Simulation summary

compound, space group, case, method, remark, result
monoclinic Ga2O3, -, "oxygen monovacancy (V_O), 3-coordinate O site, mean O–Ga bond length 1.91 Å, spin-only moments 1 μB (charge +1) and 0 μB (charge 0), charge 0 in a higher-lying local minimum", HISS, one charge is never the lowest (negative U); the host also self-traps holes; such values missed their lab check, emission linewidth at 0 K for hole capture by the 0 charge state 0.55 eV
"hydroxylated (001) surface of monoclinic HfO2, bearing 7.6 bridging OH groups per square nanometre", -, "reaction O-Hf(C5H5)(NMe2)2* + H2O → O-Hf(C5H5)(NMe2)(OH)* + HNMe2 (co-reactant's ligand exchange; following O-H* + HfCp(NMe2)3 → O-Hf(C5H5)(NMe2)2* + HNMe2; the grafted Hf is bonded to two O and one OH of the surface), cell cross-section 1.06 nm² parallel to the surface", r2SCAN+rVV10, -, "q_B(reacting N, TS) -1.20 e; q_B(reacting O, TS) -1.21 e; q_B(reacting H, TS) 0.61 e"
rutile TiO2, -, tungsten substituting for titanium (W_Ti), r2SCAN with HSE06 band edges, a further charge may be stable, maximum stable charge state 2 e; lower end of the stable charge-state range 0.00 e
reaction 7/3 AlH3(N(CH3)3)(g) + 1/3 [CuI]3(g) → CuAl2(s) + 1/3 AlI3(g) + 7/3 N(CH3)3(g) + 7/2 H2(g), -, -, r2SCAN+rVV10//rev-vdW-DF2, "this method missed its lab check, putting depositions too far uphill", reaction energy (electronic) -1.33 eV; Gibbs free energy change at 200 °C for gaseous reactants and products each at 1 bar -3.39 eV; Gibbs free energy change at 300 °C for gaseous reactants and products each at 1 bar -3.78 eV; Gibbs free energy change at 400 °C for gaseous reactants and products each at 1 bar -4.19 eV
Cu2O, Pn-3m, interstitial hydrogen atom (H_i), r2SCAN with HSE06 band edges, -, maximum stable charge state 1 e; lower end of the stable charge-state range -1 e
Mo(C6H6)2 on the 0.25 ML hcp-O (2×2) precovered Ru(0001) surface, -, "molecular adsorption, coverage 0.99 nm⁻²", r2SCAN+rVV10, "at best metastable, as a reacted form is lower in r2SCAN+rVV10", "Q_Bader(adsorbate), net 0.47 e; ΔΦ -2.35 eV; absolute value of the Hirshfeld magnetic moment on the adsorbate 0.52 μB"
cleavage of the ZnF–Cl bond in gas-phase ZnFCl, -, -, B2GP-PLYP-D3(BJ)//ωB97X-D3(BJ), not checked against measurements, bond dissociation energy D_0 4.29 eV
Si2CN4, Aea2, "sulfur substituting for nitrogen (S_N), site 8b, first coordination shell 1 × C, average site–C distance 1.21 Å", DD-RSH-CAM, this method missed its lab check on levels, emission bandwidth at 300 K for electron capture by a center of charge +1 1.04 eV
amorphous indium gallium zinc oxide with an atomic ratio of In:Ga:Zn = 2:1:1, -, "In atom (with a share of the trapped electrons; neighbours O at 2.04, 2.15, 2.28 and 2.29 Å; nearest metal In at 2.78 Å; 2.05 Å from the defect) at an O vacancy holding one H (charge -1; as H on metal; the missing O was bonded to 3 In and 1 Zn; nearest metals In at 2.0 Å, In at 2.1 Å, Zn at 2.3 Å, In at 2.5 Å and Zn at 3.3 Å)", HSE06 ΔSCF on r2SCAN geometries, "not checked against measurements; a learned potential made the glass; it may ionize in a larger cell; metals trap two of the electrons, and in HSE06 such forms are almost never as stable as charge +1; includes a lasting rearrangement of the glass; without the cell's charged background, about 0.2 eV higher per unit of positive charge", In 3d core-level binding energy shift relative to the In average in the defect-free film -0.45 eV
gaseous Ir(Me-amd)(CO), -, "name: carbonyl(N,N'-dimethylacetamidinato)iridium", ωB97X-D3(BJ), -, "q_Hirshfeld(Ir) 0.06 e; Hirshfeld charge on the N,N'-dimethylacetamidinato ligand 0.05 e; Hirshfeld fragment charge of CO -0.10 e"
NO on amorphous Al2O3 (7.2 F per nm²), -, "molecular adsorption, coverage 0.90 nm⁻²", HSE06-D3//r2SCAN+rVV10, "not checked against measurements; one small patch, and a learned potential made the glass; the surface is metastable, as it has a lower form", "energy of adsorption, negative when adsorption is favorable -0.47 eV"
wurtzite AlN, P6_3mc, "silicon substituting for nitrogen (Si_N), charge +2, spin 3/2, about C3v symmetry, nucleus: Al with 4 N at 1.85 to 1.94 Å and 1 Al at 2.61 Å, 4.6 Å from the atom with the most spin, mean of 3 alike", HSE06 hybrid DFT, the isotropic part lacks core polarization, smallest-magnitude principal component of A(²⁷Al) 2.85 MHz; principal ²⁷Al hyperfine coupling of second-largest magnitude 3.02 MHz; principal ²⁷Al hyperfine coupling of largest magnitude 5.29 MHz
cubic BAs, F-43m, interstitial nitrogen atom (N_i), r2SCAN meta-GGA, -, nitrogen Bader net charge at a total defect charge of +1 -1.90 e; nitrogen Bader net charge at a total defect charge of 0 -2.08 e; nitrogen Bader net charge at a total defect charge of -1 -1.80 e
one extra H2O molecule (intact or dissociated into two OH groups) in low-density a-InGaZnO4 (5.53 g/cm³), -, "at a site beside a void where it rests at charge 0 as two hydroxyls, with O bonded to In at 2.11 Å, In at 2.16 Å, and O bonded to Ga at 1.89 Å, Zn at 2.02 Å", r2SCAN meta-GGA, "a learned potential made the glass; not checked against measurements, and a related check on crystals missed; one site in one model", energy of two hydroxyls relative to the intact molecule -0.80 eV
α-cristobalite SiO2(101) with 4.9 Q3 silanols (single Si-OH) per nm², -, "reaction O-Ru(C5H5)* + HCOOH → O-Ru(O2CH)* + CpH (co-reactant's ligand exchange; following O-H* + RuCp2 → O-Ru(C5H5)* + CpH; the grafted Ru is bonded to one O and one OH of the surface), cell cross-section 1.63 nm² parallel to the surface", r2SCAN+rVV10, -, change in the pre-reaction adsorption energy on including ZPE 0.07 eV
SiC, P63mc, "In on Si's site at the stacking fault (4,1) on (0001), 4H polytype, Zhdanov numbers counted towards the Si face, charge -1", r2SCAN (VASP), -, "Q_Bader(In), site nearest the fault plane 1.2 e; d_min(In–C) at the site closest to the fault plane 2.119 Å; distance of the In atom from its nominal position when occupying the site nearest the fault plane 0.00 Å; Bader charge of In far from the fault 1.2 e; shortest In–C bond length far from the fault 2.121 Å; off-center displacement of In far from the fault 0.00 Å"
surface reaction HCOOH(ads) + F(ads) → HCOO(ads) + HF(ads) on Mo(110) bearing 7.1 preadsorbed F per nm², -, 1.12 nm² of surface per periodic cell, optB88-vdW//rev-vdW-DF2, "the same calculation in rev-vdW-DF2 missed its lab check on clean surfaces' barriers; the layer rearranges into a higher form than its reference, and a lower one may exist; an adsorbed state may be short-lived", reverse activation energy relative to the separately adsorbed products 0.06 eV
2×1 reconstruction of the clean Ge(001) surface, -, "reaction BH3(g) → BH2* + H* (dissociative adsorption) at the two atoms of one dimer (bare Ge and bare Ge), cell cross-section 2.56 nm² parallel to the surface", RPBE//r2SCAN+rVV10, not checked against measurements; other bonds change too, "reaction energy with the separated reactants as the zero of energy, to the product -0.86 eV"
amorphous indium gallium zinc oxide with an atomic ratio of In:Ga:Zn = 3:1:2, -, "O atom (bonded to 3 In at 2.02 to 2.14 Å), undefected host, quenched structure no. 4", r2SCAN meta-GGA, such values missed their lab check; a learned potential made the glass, electric quadrupole coupling constant C_Q of the O-17 nucleus 5.79 MHz; quadrupolar asymmetry parameter η_Q 0.08
intermediate minimum on the potential energy surface for the gas-phase ligand exchange Nb(CH3O)5 + BH3 → NbH(CH3O)4 + BH2OCH3, -, "singlet, both breaking and forming bonds present", r2SCAN-D4//ωB97X-D3(BJ), not checked against measurements, H − H(separated reactants) at 298 K -144.2 kJ/mol
Pd2Si, P-62m, "interstitial F, under 1 bar of F2, if no compound forms", RPBE on rescaled r2SCAN geometries, "not checked against measurements; beyond the dilute limit, so only a formal value", log10 of the equilibrium concentration of dissolved F in atoms per host atom at 100 °C 7.0; log10 of the equilibrium concentration of dissolved F in atoms per host atom at 400 °C 2.0; log10 of the equilibrium concentration of dissolved F in atoms per host atom at 800 °C -0.3
titanium–cadmium neutral-atom pair in isolation, -, "lowest potential curve found, separated-atom asymptote set to zero", scalar-relativistic Hartree-Fock, not checked against measurements, two-body interaction energy at 2.2 Å separation 2.851 eV; two-body interaction energy at 2.4 Å separation 1.734 eV; two-body interaction energy at 2.6 Å separation 1.160 eV
trigonal Te, -, interstitial silicon atom (Si_i), HSE06 hybrid DFT, a lower state may be missing; a charge may not be stable; a further charge may be stable; this method missed its lab check, maximum stable charge state 2 e; lower end of the stable charge-state range -2 e
zinc-blende SiGe, -, "mercury substituting for silicon (Hg_Si), ordered phase of the alloy, minimum-energy defect configuration at each q", r2SCAN meta-GGA, not checked against measurements, (-1/-2) charge transition level above the VBM 0.48 eV; ∂(ε(-1/-2) − E_VBM)/∂P 3 meV/GPa; pressure coefficient of E_C − ε(-1/-2) -20 meV/GPa
"vacancy-compensated Ca-doped ZrO2 (monoclinic, P21/c) with 3.12% Ca on cation sites and 1.56% vacancies on O sites", -, "-1% biaxial strain relative to the polar phase's (001) plane, lowest-energy orientation for this phase, one Zr31CaO63 SQS cell", HSE06 on r2SCAN+rVV10 geometries, not checked against measurements, relative energy (polar Pca2_1 film = 0) -43.8 meV per formula unit
Cu (fcc) sigma-3 (112)[1-10] symmetric tilt grain boundary containing Pd, -, A = 0.63 nm² per solute, DFT (PBEsol), the same calculation in r2SCAN missed its lab check, "segregation energy at the most stable site, relative to a substitutional site in bulk Cu (negative = favorable segregation) -0.13 eV"
diamond cubic Si, Fd-3m, "sulfur substitutional complexed with an interstitial nickel atom (S_Si–Ni_i), total spin moment of 1 μB in the +1 charge state and 0 μB in the 0 charge state, with a metastable structure in the +1 charge state", HSE06 hybrid DFT, it has rearranged away from the named sites, (+1/0) charge transition level above the VBM 0.51 eV; (+1/0) charge transition level below the CBM 0.63 eV
amorphous indium gallium zinc oxide with an atomic ratio of In:Ga:Zn = 5:1:6, -, "O atom (bonded to 2 In, 1 Ga and 1 Zn at 1.89 to 2.33 Å), undefected host, quenched structure no. 3", r2SCAN meta-GGA, such values missed their lab check; a learned potential made the glass, electric quadrupole coupling constant C_Q of the O-17 nucleus 2.58 MHz; quadrupolar asymmetry parameter η_Q 0.21
bimolecular gas-phase O-transfer step from MoO2Cl2 + CO to MoOCl2 + CO2, -, -, PBE0-D3(BJ)//ωB97X-D3(BJ), the same calculation in ωB97M-V missed its lab check on activation energies, activation enthalpy ΔH‡ at 298 K for the singlet pathway from isolated reactants 98.3 kJ/mol
bare Pt(111) slab, -, "one impact of a neutral 4 eV Xe atom, target at 0 K, bombarded at 45° to the normal, line of incidence 0.94 and 1.90 Å from two Pt atoms in the top surface plane, depth zero at the highest host atom, negative on the vacuum side", r2SCAN molecular dynamics, "one trajectory, not a mean", depth coordinate of the projectile at time 137.1 fs -2.12 Å; depth coordinate of the projectile at time 173.1 fs -2.10 Å; depth coordinate of the projectile at time 245.1 fs -2.62 Å; depth coordinate of the projectile at time 311.1 fs -3.30 Å; depth coordinate of the projectile at time 347.1 fs -3.69 Å; depth coordinate of the projectile at time 419.1 fs -4.42 Å
wurtzite-type AlN with magnesium substituted on 16.7% and titanium on 16.7% of the cation sites, -, "(0001) film, +3% epitaxial strain, one Al32Mg8Ti8N48 SQS supercell, single-domain state", r2SCAN+rVV10, not checked against measurements; functionals disagree widely, piezoelectric tensor component e33 3.12 C/m2
"decomposition SiClF3* → SiF3* + Cl* over Si-terminated IrSi(011), indexed with b < a < c", -, -, harmonic transition-state theory on optB88-vdW//rev-vdW-DF2, the same calculation in rev-vdW-DF2 missed its lab check on barriers, log10(k_f/s⁻¹) at 200 °C 5.3; log10(k_f/s⁻¹) at 300 °C 6.4; log10(k_f/s⁻¹) at 400 °C 7.3; log10 of the backward rate constant in site⁻¹ s⁻¹ at 300 °C and unit coverages -5.6; log10 of the reactive sticking probability at 300 °C -6.1